Simulation summary

formula & case & theory & remark & log k (base 10, s⁻¹), 100 °C & log k (base 10, s⁻¹), 200 °C & log k (base 10, s⁻¹), 300 °C & log k (base 10, s⁻¹), 400 °C \\
\hline
amorphous SiO$_2$ with 4.1 OH/nm² & reaction O-H* + (O)2AlCl* → (O)3Al* + HCl (later ligand exchange; following O-H* + AlCl3 → O-AlCl2* + HCl and then O-H* + O-AlCl2* → (O)2AlCl* + HCl; the grafted Al is bonded to two O and one OH of the surface), 1.45 nm² cell & transition-state theory on rev-vdW-DF2//r2SCAN+rVV10 & r2SCAN+rVV10 missed its lab check on barriers; one patch of a glass that a learned potential made; the products lie above the transition state & 1.5 & 4.0 & 5.6 & 6.7 \\